Crystal & Space group & Case & Functional & Remark & Overall reaction energy per atom removed [eV] \\
\hline
GaF3 (bulk) & R-3c & etch reaction GaF3(s) + 3 H(Me2amd)(g) → Ga(Me2amd)3(g) + 3 HF(g) (Me2amd = N,N'-dimethylacetamidinate) & ωB97M-V//r²SCAN+rVV10 & only r2SCAN+rVV10 has a lab check's verdict & 2.86 \\
F-covered monoclinic ZrO2(-111), 18.0 F atoms/nm² & - & reaction Zr* + 4 F* + NMe3(g) → Zr vacancy + ZrF4(NMe3)(g) at a top Zr atom (originally bonded to 6 F; already out on the surface, 6.4 Å from its lattice site), in a rebuilt form of the surface, 1.33 nm² cell & HSE06-D3(BJ)//r²SCAN+rVV10 & not checked against measurements; the surface has many rebuilt forms, and lower ones may exist; the surface is metastable, as it has a lower form & 1.35 \\
α-AlF3(01-12) with one added AlF3 unit & - & reaction Al* + 3 F* + 2 Htfac(g) → AlF(tfac)2(g) + 2 HF(g) (tfac = trifluoroacetylacetonate) at the added Al atom (originally bonded to 5 F), 1.92 nm² cell & ωB97M-V//r²SCAN+rVV10 & r2SCAN+rVV10 missed its lab check on which materials etch & 2.16 \\